Calculated properties

1. junction between the nitrogen-terminated (111) face of rock-salt TaN and the (111) face of face-centered cubic iridium, bottom-to-top order, 3:4 surface-cell match, maximum strain 0.5%, 30° twist between close-packed rows of successive crystals: RPBE (remark: the same calculation in r2SCAN missed its lab check; an idealized interface; a layer is distorted or partly rebuilt; counted to the lower form of the bare face) work of adhesion between TaN (bottom) and Ir (top) 3.11 J/m2
2. Ir/TiN/Ir via interface, fcc Ir(111) on both sides, with 2 atomic planes of rock-salt TiN(001), films in order from the bottom, supercell of 16/11/16 surface cells, strained ≤ 2.4% to match, close-packed rows of each film at 4° then 4° to those of the film below, lower and upper leads as twin variants: DFT (r2SCAN) (remark: this method missed its lab check; an idealized interface) interfacial work of adhesion between TiN and the underlying Ir 1.82 J/m2
3. TiN(111) barrier junction (7 atomic planes, rock salt, N-terminated) between C40 VSi2(0001) contacts, bottom-up layer order, 3:7:3 surface meshes in the common cell, largest strain 0.6%, in-plane misorientation of close-packed rows 18° between layers 1 and 2 and 18° between layers 2 and 3: RPBE (remark: the same calculation in r2SCAN missed its lab check; an idealized interface; a lower structure may exist) W_ad of the TiN on the lower VSi2 1.98 J/m2
4. hcp Ru(0001) / 1 atomic plane of rock-salt TiN(001) / hcp Ru(0001) junction, bottom-up layer order, 16:11:16 surface meshes in the common cell, largest strain 2.1%, in-plane misorientation of close-packed rows 4° between layers 1 and 2 and 4° between layers 2 and 3: DFT (PBEsol) (remark: the same calculation in r2SCAN missed its lab check; an idealized interface; a layer is distorted or partly rebuilt; a lower structure may exist) interfacial work of adhesion between TiN and the underlying Ru 2.75 J/m2